Computed values

compound & symmetry & system & functional & remark & result \\
\hline
zinc-blende GaP & F-43m & Cd on Ga's site next to O on P's site, charge -2, atom: Ga with 3 P at 2.42 to 2.53 Å, 1 Cd at 2.79 Å and 1 O at 2.90 Å, 2.8 Å from the defect & DFT-r2SCAN & - & Bader charge of Ga (ground state) 0.45 e; change in the Bader charge of Ga (from the perfect crystal) -0.35 e \\
CuAu-type In0.5Ga0.5As & - & Si_Ga-Zn_Ga associate, alternating In and Ga (001) planes (real alloy largely random), charge state 0 & DFT-r2SCAN & - & Bader charge of Ga (mean over 2 atoms 4.6 Å from the defect's centre) 0.68 e; Bader charge of In (mean over 2 atoms 5.5 Å from the defect's centre) 0.70 e; Bader charge of Ga (one atom 6.2 Å from the defect's centre) 0.68 e \\
GaAs & - & Be_Ga-Ga_As associate, net charge -1 e & DFT-r2SCAN & - & Bader charge of Ga (one atom 1.6 Å from the defect's centre) 0.06 e; Bader charge of As (mean over 3 atoms 2.9 Å from the defect's centre) -1.02 e; Bader charge of Ga (mean over 3 atoms 3.1 Å from the defect's centre) 0.43 e; Bader charge of Ga (mean over 2 atoms 4.1 Å from the defect's centre) 0.67 e; Bader charge of As (mean over 3 atoms 4.3 Å from the defect's centre) -0.67 e; Bader charge of Ga (mean over 3 atoms 4.9 Å from the defect's centre) 0.65 e \\
OH-terminated β-Ga2O3(010) with 5.8 terminal and 5.8 bridging hydroxyls per nm² & - & surface Ga atom (bonded to 4 O, and to O of the adsorbate; 1.9 Å below the adsorbate-free surface's top heavy atom) beside reacted atomic O (turned into HO2 (with OH from the slab, on Ga)), coverage = 0.73/nm2 & r2SCAN on r2SCAN+rVV10 geometries & other products may be lower & Bader charge of Ga (ground state) 1.94 e; Bader charge of Ga (with the core hole, counting its charge) 2.32 e \\